Ta (Im-3m, #229), vacancy-mediated migration of Ca, Ta-site substitutional–vacancy pair, vacancy also on the Ta site
functional: PBEsol on r2SCAN geometries
remark: not checked against measurements; may not be converged with the cell's size
Eb(solute–vacancy), with Eb > 0 for attraction: 1.12 eV

amorphous In-Zn mixed oxide with a molar In-to-Zn ratio of 5:1, O atom (bonded to 3 In and 1 Zn; 3.30 Å from the defect) at an O vacancy (charge 0; the missing O was bonded to 3 In; nearest metals In at 2.3 Å, In at 2.3 Å, In at 2.4 Å, In at 2.8 Å and In at 3.2 Å)
functional: r²SCAN
remark: such values missed their lab check; a learned potential made the glass
¹⁷O C_Q: -2.81 MHz
η (EFG): 0.63

MgO, pair made of Al incorporated on the Mg sublattice and a vacancy on the Mg sublattice, lowest-energy configuration for each charge state
functional: HSE06
remark: not checked against measurements
relaxation volume ΔV_rel of the 0 charge state: -2.7 Å³

Fe (Im-3m, #229), pure shear stress on the (123) plane in the [11-1] direction
functional: PBEsol
strain normal to the shear plane at 1.4% shear strain: -0.1 %
strain normal to the shear plane at 3.5% shear strain: -0.2 %
strain normal to the shear plane at 7% shear strain: -0.2 %
strain normal to the shear plane at 10.5% shear strain: 0.2 %
strain normal to the shear plane at 14% shear strain: 1.0 %
strain normal to the shear plane at 17.5% shear strain: 1.7 %

H-passivated Si₀.₅Ge₀.₅(100)-2×1 (one H on every dimer atom) after an uptake of 2.4 HCl/nm², recoil ejection of Cl from the surface, chlorine at the very top of the slab, attached through 1 Cl–Si bond, recoiling perpendicularly outward, 0 K, 1.22 nm² cell
functional: PBEsol on r2SCAN geometries
remark: not checked against measurements
E_removal (neutral Cl to infinite separation, unrelaxed): 4.69 eV

W (Im-3m, #229), ledge along [01-1] characteristic of vicinal planes tilted towards (111) from the (211) face, obtained from the unreconstructed stepped (322) surface with single-layer steps and 9.1 Å terraces
functional: PBEsol
remark: such dipoles came out smaller than the few measured ones
dipole moment per step-edge period μ_step (positive for a work function decrease): 0.171 D

O vacancy close to the GaAs(110)/HfO₂ interface, 2.0 Å into the amorphous HfO2 from interface 1, the upper (110) face of GaAs against HfO2, at a site bonded to 3 Hf, Fermi level at the VBM of GaAs, against O2 molecules
functional: r²SCAN
remark: one site in one model; not checked against measurements
formation energy, charge state +1: 6.18 eV
formation energy, charge state 0: 6.51 eV
formation energy, charge state -1: 7.73 eV
formation energy, charge state -2: 8.34 eV

amorphous In-Ga-Zn-O (In:Ga:Zn = 5:1:6), In atom (bonded to 5 O; 2.85 Å from the defect) at interstitial H (charge +1; as a hydroxyl; nearest metals Ga at 2.6 Å, In at 2.7 Å, In at 2.8 Å, In at 2.9 Å and Zn at 3.3 Å)
functional: HSE06 on r2SCAN geometries
remark: such values missed their lab check, which had only other elements; a learned potential made the glass
C_Q (e²qQ/h) of ¹¹⁵In: 133 MHz

homogeneous gas reaction in which TiH₃I and SiH₄ swap ligands to yield TiH₄ and SiH₃I
functional: transition-state theory with Eckart tunneling on CCSD(T)//ωB97X-D3(BJ)
remark: not checked against measurements; its basis overbinds saddles with such heavy atoms, so the barrier is probably too low
log10 of the high-pressure-limit rate constant (cm³ molecule⁻¹ s⁻¹) at 100 °C: -28.5
log10 of the high-pressure-limit rate constant (cm³ molecule⁻¹ s⁻¹) at 200 °C: -24.4
log10 of the high-pressure-limit rate constant (cm³ molecule⁻¹ s⁻¹) at 300 °C: -21.8
log10 of the high-pressure-limit rate constant (cm³ molecule⁻¹ s⁻¹) at 400 °C: -19.9

homogeneous gas reaction in which MoO₂I₂ and TiCl₄ swap ligands to yield MoO₂ClI and TiCl₃I
functional: ωB97X-D3(BJ)
r(Mo–Cl) for the bond formed in the first product: 2.24 Å
MBO of the newly formed Mo–Cl bond in product 1: 1.00
Hirshfeld charge of Mo in the first product: 0.82 e
d(Ti–I) of the new bond in the second product: 2.50 Å
Mayer bond index for the Ti-I bond formed in the second product: 1.30
Hirshfeld charge on Ti in the second product: 0.36 e

α-cristobalite SiO2(101) with 4.9 single silanols per nm², O atom (in C4H10AlO3; bonded to 2 O) of the adsorbed product of the step O-AlEt2* + O3 → O-AlEt(CH2CH2-OOOH)* (earlier: AlEt3 monomer binds at O-H and loses Et as C2H6), coverage 0.61 per nm²
functional: r2SCAN+rVV10
remark: the product may have lower forms
d_min(O–O): 1.43 Å
longest O-O bond distance: 1.44 Å
height h above the top non-H atom of the adsorbate-free slab: 1.8 Å

BN (F-43m), Mg on B's site, in its lowest form at each charge
functional: HSE06
remark: not checked against measurements
relaxation volume for q = +1, EF at the VBM: 10.0 Å³
relaxation volume of the defect with charge +1, electron chemical potential at the CBM: 10.5 Å³
minimum dE_f/dε over defect orientations for biaxial tensile strain in the (001) plane, q = +1, EF at the VBM: -421 meV/%
largest (most positive) strain derivative of the formation energy among defect orientations, (001) biaxial tension, charge state +1, Fermi level at the valence band maximum: -377 meV/%
lowest slope of formation energy vs. tensile strain among defect orientations, uniaxial stress along [110], charge +1, Fermi level at the valence band maximum: -234 meV/%
strain coefficient of the formation energy (tension positive) for uniaxial loading along [110] with free lateral relaxation, most positive over orientations, charge +1, Fermi level at EV: -191 meV/%

one O2 molecule on free-standing monolayer 1H-MoS2 with two S vacancies, one in each face and as close as they can be, dissociated and chemisorbed
functional: r2SCAN+rVV10
remark: one such state, which may not be the lowest
total magnetization: 0.00 μB

protonolysis reaction RuF₅(g) + HCl(g) → RuClF₄(g) + HF(g)
functional: ωB97M-V//ωB97X-D3(BJ)
remark: this method missed its lab check on activation energies
Δ‡H at 298 K (quartet path, vs. separated reactants): -54.1 kJ mol⁻¹

amorphous In-Ga mixed oxide with a molar In-to-Ga ratio of 3:1, Ga atom (bonded to 4 O; 3.87 Å from the defect) at interstitial H (charge -1; as H on metal; nearest metals Ga at 1.7 Å, In at 2.0 Å, Ga at 2.6 Å, In at 3.6 Å and Ga at 3.7 Å)
functional: LAK on r2SCAN geometries
remark: such values missed their lab check; a learned potential made the glass; usually not the lowest form at this charge
quadrupole interaction constant C_Q of the ⁷¹Ga nucleus: 10.1 MHz

acetic acid adsorbed on bare monoclinic ZrO2(001), associative (non-dissociative) adsorption at 0.93 nm⁻²
functional: r2SCAN+rVV10
remark: the surface is metastable, as it has a lower form; a bond of the surface opens
adsorbate binding energy Eb (more negative = stronger binding): -2.75 eV

Rh interstitial in a-MgSiO₃, for q = +2, averaged over cells with only the lowest-energy site of each counted
functional: r²SCAN
remark: a learned potential made the glass
electrons lost by Rh according to Bader charge analysis: 1.06 e
total magnetisation: 2 μB

O vacancy in the near-interface region of crystalline monoclinic ZrO₂(001) on amorphous SiO₂, m-ZrO₂, 1.8 Å from interface 2, 3×Zr coordination
functional: HSE06
remark: one site in one model; this method missed its lab check
Hubbard U of the defect level, U_eff, with q = 0 as the middle charge state: 1.04 eV
Hubbard U of the defect level, U_eff, with q = -1 as the middle charge state: 0.10 eV

fourth transition state in the aqueous cleavage of the Si-O bond of SiF-O at a corner of the prism Si6O9, on the edge between its two triangles, whose other corners bear H (a cluster model of SiO2) by HF, 3 further explicit waters, etchant at 1 mol/L, associative path; at this point: Si-O breaks
functional: B3LYP-D4/C-PCM
Si–O distance to the leaving group: 3.142 Å
modulus of the imaginary frequency ωi: 36 cm-1

amorphous Ga-Zn mixed oxide with a molar Ga-to-Zn ratio of 2:1, Ga atom (bonded to 4 O; 2.51 Å from the defect) at interstitial H (charge +1; as a hydroxyl; nearest metals Ga at 2.5 Å, Zn at 2.6 Å, Ga at 3.2 Å, Zn at 3.3 Å and Ga at 3.3 Å)
functional: r²SCAN
remark: not checked against measurements; a learned potential made the glass; includes a lasting rearrangement of the glass; without the cell's charged background, about 0.2 eV higher per unit of positive charge; with the core hole its sign may differ
initial-state Ga 1s core-level shift (CLS) from the mean Ga binding energy in the defect-free film: 0.55 eV
Ga 1s binding energy shift without final-state effects, relative to the same atom in the absence of the defect: 0.15 eV

elementary step CH₃CC* → CH₂CC* + H* at the Hf/N-terminated (100) surface of HfN
functional: RPBE//rev-vdW-DF2
remark: not checked against measurements
reaction energy E_rxn, non-interacting separate adsorbates: -0.03 eV

surface-bound AlCl₂I on aluminum-terminated Ni₂Al₃(10-11)
functional: rev-vdW-DF2
zero-point energy change on adsorption (ΔZPE): 0.01 eV
net Bader charge of the adsorbate: -1.29 e
work function shift on adsorption at 1 adsorbate per 1.21 nm²: 0.78 eV
largest harmonic frequency of the adsorbed species: 507 cm-1

the reaction SiH2I2* → SiH2I* + I* on Si-terminated TaSi2(10-12) precovered with 7.9 CH3 per nm², 1.53 nm² cell
functional: RPBE//rev-vdW-DF2
remark: the layer has a lower arrangement that the search missed; the surface itself rearranges; a lower path, on which other bonds change too, may exist; the barrier may be too low, as DFT didn't follow the whole path
transition-state energy referenced to the vapour-phase reactant: 2.94 eV

boundary diffusion of Ge in fcc Rh along the Σ11 (113)[1-10] symmetric tilt boundary
functional: RPBE
remark: the same calculation in r2SCAN missed its lab check
substitutional Ge energy relative to the most stable Ge site there: 0.00 eV
energy of the Ge_Rh–v_Rh pair above the most favourable Ge configuration there: 1.21 eV
ΔE of the Ge interstitial or interstitialcy vs. the most stable Ge configuration there: 1.97 eV

clean anatase TiO₂(101) surface, ordered monolayer of the carboxylic acid C7HF5O2 (R-COOH → RCOO* + H*, R = pentafluorophenyl, H* on a surface anion), 3.45 molecules per square nanometre, with 2 in the computational cell
functional: BEEF-vdW on rev-vdW-DF2 geometries
remark: not checked against measurements
energy change per molecule on reaction of the gas with the uncoated surface (negative if energy is released): -1.31 eV

AlOs (Pm-3m, #221), vacancy-mediated migration of W, Al-site substitutional–vacancy pair, vacancy also on the Al site
functional: optB86b-vdW on r2SCAN geometries
remark: not checked against measurements; activation energies built on it missed their lab check
3D migration barrier: 5.20 eV
energy of the highest solute–vacancy exchange transition state above the lowest-energy solute–vacancy pair: 5.20 eV

amorphous InGaZnO4 of low density (5.24 g/cm³), O atom (neighbours Ga at 2.05 Å (which has 5 O), In at 2.16 Å (5 O), In at 2.21 Å (4 O), In at 2.23 Å (5 O); 2.44 Å from the defect) at an O vacancy (charge 0; the missing O was bonded to 2 In and 1 Ga; nearest metals In at 2.4 Å, In at 2.5 Å, Ga at 3.1 Å, Ga at 3.4 Å and In at 3.5 Å), 1 eV broadening, energy scale calibrated to ZnO's measured peak
functional: r2SCAN with a full core hole
remark: such values missed their lab check; a learned potential made the glass
E_onset (O K-edge, σ = 0.25 Mb): 531.87 eV
centroid energy of the O K-edge absorption spectrum between 528 and 548 eV: 538.27 eV
photon energy of the 1st of 4 absorption maxima at the oxygen K edge: 533.7 eV
hν at the 2nd of 4 O K-edge absorption maxima: 537.0 eV
energy of the 3rd of 4 absorption maxima at the oxygen K edge: 542.2 eV
O K-edge XANES peak energy (peak 4 of 4): 546.4 eV

HfZrO4 (Pc), La on Zr's site next to Sr on Hf's site, polar orthorhombic phase, Hf and Zr in alternate (001) planes, charge 0, spin 1/2, about C1 symmetry, nucleus: Sr with 8 O at 2.31 to 3.11 Å, part of the defect, 5.73 Å from the atom with the most spin
functional: r2SCAN on HSE06 geometries
remark: the defect's images may have set the spin's place
⁸⁷Sr quadrupolar coupling constant CQ: -49.7 MHz
spin density integrated over the atom's Voronoi cell: 0.000 electrons

antipolar orthorhombic (Pbca) Hf0.75Zr0.25O2 with Ti on 6.25% of the cation sites, stress-free, one quasi-random Hf23Zr7Ti2O64 cell
functional: r²SCAN
remark: not checked against measurements
shortest lattice parameter of the pseudocubic cell: 4.996 Å
bpc (apc ≤ bpc ≤ cpc): 5.056 Å
longest edge of the pseudocubic cell: 5.222 Å

alpha-quartz GeO2 (P3121), Br on O's site
functional: r²SCAN
number of singly occupied orbitals in the +3 charge state: 0.0
number of singly occupied orbitals in the +1 charge state: 0.0
number of singly occupied orbitals in the 0 charge state: 1
number of singly occupied orbitals in the -1 charge state: 0.0

hydroxylated α-Al₂O₃(0001) (15.3 bridging OH/nm²), band of the bend of CH bonded to two C (mixed with the skeletal bend at C bonded to two C and Si; the 8th highest in wavenumber of 9 such; one mode per cell) at the reacting site after the step O-H* + SiPh(OMe)3 → O-SiPh(OMe)2* + MeOH, simulation cell of 1.4 nm²
functional: r2SCAN+rVV10
remark: not checked against measurements; the product may have lower forms
IR intensity per cell with the field normal to the surface: 16 km/mol

amorphous HfO2 on amorphous InGa3Zn2O8, O atom (bonded to 1 Ga at 1.98 Å and 3 Hf at 2.19 to 2.35 Å; 2.2 Å from the defect's centre; 1.4 Å into the amorphous HfO2 from the interface) at an O vacancy (charge +2; 2.0 Å into the amorphous HfO2 from the interface) in a stack
functional: HSE06
remark: one small model of the interface
ground-state intrinsic atomic orbital (IAO) charge on the oxygen atom: -0.81 e